Calculated properties

As₂O₆Sr (P3̄1m, trigonal) | HSE06 | V/N 12.4 Å³/atom